DFT results

WF6 adsorbed on α-cristobalite SiO2(101) with 2.4 OSiMe3 and 2.4 OH per nm², coverage 0.61 per nm², intact
functional: HSE06-D3//r2SCAN+rVV10
remark: not checked against measurements; one of several forms of this termination
E_ads (negative for stable adsorption): -0.37 eV